Computed values

When the etch reaction ZnF2(s) + CF3COOH(g) → ZnF(CF3COO)(g) + HF(g) of bulk ZnF2 (P42/mnm) is calculated with rev-vdW-DF2//r²SCAN+rVV10 (remark: only r2SCAN+rVV10 has a lab check's verdict), the overall reaction energy per atom removed is 2.12 eV.